Calculated properties

a 6-atom Ag cluster on TiN(111), with a full layer of NH in the places of the next N (lowest form found, unreacted with the surface) was studied in RPBE (remark: the same calculation in r2SCAN+rVV10 missed its lab check; a larger cell may hold a lower, longer shape; a cluster changed between flat and heaped in this method; an idealized termination), where its per-atom dissociation energy of the supported cluster into isolated adatoms equals 0.92 eV, its single-atom removal energy, referenced to an isolated adatom on the surface equals 1.54 eV, its excess energy per atom relative to the bulk metal equals 0.76 eV, its cohesive energy per atom of the adsorbed cluster, including its bonding to the surface, vs. free atoms (positive = bound) equals 1.25 eV, its E$_{frag}$ (4 + 2 atoms, fragments adsorbed) equals 1.69 eV and its E$_{frag}$ (3 + 3 atoms, fragments adsorbed) equals 1.84 eV.